Computed values

Zn₁₆Hg₇Mg₈GeS₃₂ (101) surface (P4̄2m) | r²SCAN | surface energy: 0.43 J/m2
Li7Hg2 (P-3m1) | r²SCAN | volume: 17.4 Å³/atom
V2C (Pbcn) | LDA | density: 6.08 g/cm³ | energy above competing phases: -28 meV/atom | states at Fermi level: 0.52 per eV per atom [experiment: V2C (hexagonal close-packed, P63/mmc): density = 5.665 g/cm³]
ScCu₁₆La₁₅O₄₈ (R3) | r²SCAN+U | volume: 11.5 Å³/atom
In₃Sc₂ (P4/m) | r²SCAN | density: 6.39 g/cm³ | energy above competing phases: 19 meV/atom | cohesive energy: 3.53 eV/atom | states at Fermi level: 0.66 per eV per atom
AgAsS2 (R-3) | HSE06 | computed band gap: 2.16 eV [experiment: AgAsS2 (phase not stated): band gap = 2.11 eV (295 K, indirect, polarization parallel to crystal axis, indirect absorption edge)]
Y5Mo2O12 (C2), (11-2) surface | r²SCAN+U+rVV10 | surface energy: 1.17 J/m2
Nb₂Si (I4/mcm) | GGA-PBEsol | magnetic moment: 0.00 μB/atom